First-principles data

| Formula | System | Theory | Remark | Result |
|---|---|---|---|---|
| amorphous oxide of In and Zn in the atomic ratio 5:1 | O atom (of a hydroxyl; neighbours In at 2.14 Å (which has 5 O), In at 2.22 Å (6 O), In at 2.33 Å (5 O); H at 1.001 Å; 1.0 Å from the defect) at interstitial H (charge +1; as a hydroxyl; nearest metals In at 2.5 Å, In at 2.6 Å, In at 2.7 Å, In at 2.9 Å and In at 3.0 Å), spectral broadening 1 eV, measured ZnO peak used as the energy calibration standard | r²SCAN with a full core hole | such values missed their lab check; a learned potential made the glass | X-ray absorption onset E_onset at the O K edge (0.25 Mb criterion) 533.45 eV; center of mass of the O K-edge XAS spectrum between 528 and 548 eV 539.34 eV; O K-edge XANES peak energy (peak 1 of 2) 534.9 eV; hν at the 2nd of 2 O K-edge absorption maxima 539.2 eV |
| amorphous oxide of In and Ga in the atomic ratio 1:2 | O atom (neighbours Ga at 1.90 Å (which has 5 O), In at 2.04 Å (6 O), In at 2.07 Å (5 O); 3.62 Å from the defect) at an O vacancy (charge 0; the missing O was bonded to 1 In and 2 Ga; nearest metals Ga at 1.4 Å, Ga at 2.0 Å, In at 2.1 Å, Ga at 3.4 Å and Ga at 3.4 Å), spectral broadening 1 eV, measured ZnO peak used as the energy calibration standard | r²SCAN with a full core hole | such values missed their lab check; a learned potential made the glass | X-ray absorption onset E_onset at the O K edge (0.25 Mb criterion) 531.50 eV; center of mass of the O K-edge XAS spectrum between 528 and 548 eV 538.88 eV; O K-edge XANES peak energy (peak 1 of 2) 532.5 eV; hν at the 2nd of 2 O K-edge absorption maxima 538.5 eV |
| amorphous InGaZnO4 with a low mass density of 5.24 g cm⁻³ | O atom (neighbours Ga at 1.80 Å (which has 4 O), In at 2.06 Å (5 O), Zn at 2.19 Å (5 O)), sample 5, generated by quenching, no defect introduced, smeared by 1 eV, energy axis anchored to the peak position measured for ZnO | r²SCAN with half a core hole | such values missed their lab check; a learned potential made the glass | X-ray absorption onset E_onset at the O K edge (0.25 Mb criterion) 531.40 eV; center of mass of the O K-edge XAS spectrum between 528 and 548 eV 538.78 eV; O K-edge XANES peak energy (peak 1 of 3) 533.8 eV; hν at the 2nd of 3 O K-edge absorption maxima 537.7 eV; hν at O K-edge XAS peak 3 of 3 543.8 eV |
| amorphous oxide of Ga and Zn in the atomic ratio 1:5 | mean spectrum of 56 random O atoms, no defects present, broadening width 1 eV, energy scale anchored to the peak measured in ZnO | r²SCAN with half a core hole | such values missed their lab check; a learned potential made the glass | X-ray absorption onset E_onset at the O K edge (0.25 Mb criterion) 532.12 eV; center of mass of the O K-edge XAS spectrum between 528 and 548 eV 538.92 eV; position of the only O K-edge absorption peak 537.3 eV |
| amorphous oxide of Ga and Zn in the atomic ratio 1:1 | O atom (neighbours Zn at 1.86 Å (which has 3 O), Ga at 1.87 Å (4 O), Zn at 1.92 Å (4 O)), sample 5, generated by quenching, no defect introduced, smeared by 1 eV, energy axis anchored to the peak position measured for ZnO | r²SCAN with a full core hole | such values missed their lab check; a learned potential made the glass | X-ray absorption onset E_onset at the O K edge (0.25 Mb criterion) 531.99 eV; center of mass of the O K-edge XAS spectrum between 528 and 548 eV 538.99 eV; O K-edge XANES peak energy (peak 1 of 4) 533.8 eV; hν at the 2nd of 4 O K-edge absorption maxima 538.2 eV; hν at O K-edge XAS peak 3 of 4 541.5 eV; energy position of peak 4 of 4 in the O K-edge X-ray absorption near-edge structure 545.6 eV |
| amorphous In-Ga-Zn oxide (In:Ga:Zn = 2:1:1) | O atom (neighbours Ga at 1.86 Å (which has 4 O), Zn at 1.92 Å (4 O), In at 2.14 Å (6 O)), defect-free, quenched sample 6, 1 eV broadening, energy scale calibrated to ZnO's measured peak | r²SCAN with half a core hole | such values missed their lab check; a learned potential made the glass | X-ray absorption onset E_onset at the O K edge (0.25 Mb criterion) 531.79 eV; center of mass of the O K-edge XAS spectrum between 528 and 548 eV 538.78 eV; O K-edge XANES peak energy (peak 1 of 3) 533.4 eV; hν at the 2nd of 3 O K-edge absorption maxima 535.6 eV; hν at O K-edge XAS peak 3 of 3 537.5 eV |
| amorphous oxide of In and Zn in the atomic ratio 1:5 | O atom (neighbours Zn at 2.07 Å (which has 4 O), In at 2.11 Å (4 O), In at 2.12 Å (4 O), Zn at 2.23 Å (4 O); 2.32 Å from the defect) at an O vacancy (charge +2; the missing O was bonded to 3 In and 1 Zn; nearest metals In at 2.3 Å, In at 2.4 Å, In at 2.7 Å, Zn at 2.8 Å and Zn at 3.2 Å), spectral broadening 1 eV, measured ZnO peak used as the energy calibration standard | LAK with a full core hole on r²SCAN geometries | such values missed their lab check; a learned potential made the glass | X-ray absorption onset E_onset at the O K edge (0.25 Mb criterion) 531.39 eV; center of mass of the O K-edge XAS spectrum between 528 and 548 eV 538.07 eV; O K-edge XANES peak energy (peak 1 of 4) 534.1 eV; hν at the 2nd of 4 O K-edge absorption maxima 535.9 eV; hν at O K-edge XAS peak 3 of 4 544.7 eV; energy position of peak 4 of 4 in the O K-edge X-ray absorption near-edge structure 546.7 eV |
| amorphous In-Ga-Zn-O (In:Ga:Zn = 1:4:1) | O atom (of a hydroxyl; neighbours Ga at 1.97 Å (which has 5 O), Ga at 2.03 Å (5 O); H at 0.976 Å; 0.98 Å from the defect) at interstitial H (charge +1; as a hydroxyl; nearest metals Ga at 2.5 Å, Ga at 2.5 Å, Ga at 2.7 Å, Ga at 2.7 Å and Ga at 2.8 Å), spectral broadening 1 eV, measured ZnO peak used as the energy calibration standard | r²SCAN with a full core hole | such values missed their lab check; a learned potential made the glass | X-ray absorption onset E_onset at the O K edge (0.25 Mb criterion) 534.01 eV; center of mass of the O K-edge XAS spectrum between 528 and 548 eV 539.75 eV; O K-edge XANES peak energy (peak 1 of 2) 536.1 eV; hν at the 2nd of 2 O K-edge absorption maxima 543.5 eV |